Calculated properties

r2SCAN+rVV10 predicts that MgZn$_{3}$S$_{4}$ in P-43m, no. 215 has a bulk modulus of 75 GPa. r2SCAN, with independent particles predicts that GdFeO3-type BiMnO$_{3}$ has a film extinction coefficient at 365 nm of 0.41 and a thin-film refractive index (n) at λ = 365 nm of 2.99.